Computed values

C (Fd-3m), Ge on C's site next to N on C's site by HSE06 => donor level (0/+) above E_v 3.60 eV, donor level (0/+) below E_c 1.71 eV, acceptor level (-/0) above E_v 4.33 eV, acceptor level (-/0) below E_c 0.98 eV
Si, Cu_i-In_Si complex by r2SCAN => E_bind for In_Si^{-} + Cu_i^{+} -> (In_Si–Cu_i)^{0} (positive if bound) 0.53 eV
SrMg3SiN4 (I41/a), Co on Mg's site, site 16f at 0.02 0.41 0.56, in the growth that favours it most by r2SCAN with HSE06 band edges => ΔE_f(q = +3) with the Fermi energy at the VBM -0.32 eV, ΔE_f(q = +2) with the Fermi energy at the VBM -0.35 eV, ΔE_f(q = +1) with the Fermi energy at the VBM 0.02 eV, ΔE_f(q = 0) with the Fermi energy at the VBM 1.33 eV, ΔE_f(q = -1) with the Fermi energy at the VBM 4.00 eV, ΔE_f(q = -2) with the Fermi energy at the VBM 7.48 eV
P2Te2O9 (Cc), interstitial H, in the growth that favours it most by r2SCAN with HSE06 band edges => defect formation energy at mid-gap 0.66 eV